Formula & Case & Functional & Remark & Result \\
\hline
the reaction SiH3Cl* → SiH3* + Cl* on Si-terminated tetragonal MoSi2(112) precovered with 9.7 CO per nm² & 1.24 nm² cell & harmonic transition-state theory on optB88-vdW//rev-vdW-DF2 & the same calculation in rev-vdW-DF2 missed its lab check on clean surfaces' barriers; the surface itself rearranges; the layer rearranges into a lower form than its reference; an adsorbed state may be short-lived; the layer has a lower arrangement that the search missed; counts from the reactant's rearranged layer; the top may be too high, as its layer is in a higher form than the reactant's; may include a further rebuilding of the surface; only an estimate, as no saddle converged & log10 kf(200 °C) in s⁻¹ -10.5; log10 kf(300 °C) in s⁻¹ -6.7; log10 kf(400 °C) in s⁻¹ -4.1 \\
gaseous SBr & name: sulfur monobromide & G0W0@ωB97X-D3(BJ)//ωB97X-D3(BJ) & not checked against measurements & binding energy of the occupied level numbered 7 from the HOMO, degenerate sets counted once 13.8 eV; binding energy of the occupied level numbered 8 from the HOMO, degenerate sets counted once 14.1 eV; binding energy of the occupied level numbered 9 from the HOMO, degenerate sets counted once 20.7 eV; binding energy of the occupied level numbered 10 from the HOMO, degenerate sets counted once 21.7 eV; binding energy of the occupied level numbered 11 from the HOMO, degenerate sets counted once 26.3 eV \\
α-quartz SiO₂ & N-Ge pair (N_O–Ge_Si), lowest formation energy configuration for each q & DD-r2SCAN & the supercell may bias an open shell's anisotropy; not checked against measurements & lowest eigenvalue of the elastic dipole tensor in charge state 0 (positive for lattice expansion) -0.2 eV; median of the three elastic dipole tensor eigenvalues for the defect with charge 0 (positive when the crystal tends to expand) 0.7 eV; elastic dipole tensor, max. principal value (q = 0, > 0 for expansion) 3.2 eV \\
c-BN & interstitial Ni atom (Niᵢ), net charge: +2, number of unpaired electrons: 2 & r2SCAN + T-matrix & not checked against measurements; the defect's scattering is probably a little low; a charged defect's resonance can depend on the cell's size; leaves out scattering by the defect's spin or reorientation; rough, as a distortion around the defect is nearly unstable & lowest resonant phonon-scattering frequency, sharp or broad, from the scattering phase shifts 5.0 THz \\